Calculated properties

formula & symmetry & method & E − E(P$\bar{4}$m2) [meV atom⁻¹] \\
\hline
ordered Cd$_{0.5}$Zn$_{0.5}$Te & R3m, No. 160 & PET-OMat-S (machine-learned potential) & 8.59 \\